First-principles data

When a short-circuited Ru(0001)/ZrO2(111)/Ru(0001) capacitor with a polar Pca2_1 film (6 cation planes thick, hcp Ru strained to fit the film, abrupt single-domain model, polarization counted from cubic fluorite, polarized from bottom to top, with one O vacancy just under cation plane 2 from the bottom (by its place in the cubic fluorite), on a site that is fourfold in the bulk, one per 46 Å², neutral cell) is calculated with LDA on r²SCAN+rVV10 geometries (remark: not checked against measurements; includes a local reversal of the film's polarization; the defect may be spread over several sites), the vacancy formation energy (relative to O2 at 0 K, uncorrected) is 5.44 eV.